{"formula": "gallium tantalate (GaTaO₄)", "sg": "Cmc2₁, #36", "case": "(010)-plane biaxial strain: +1%", "xc": "PET-OMat-S (machine-learned potential)", "E_strained − E_unstrained [meV/atom]": 1.371, "average in-plane stress (tensile positive) [GPa]": 1.669}